{"compound": "ordered Mo0.5W2.5Co", "space_group": "P-4m2", "method": "SevenNet-0 (machine-learned potential)", "E_form [eV per atom]": -0.04}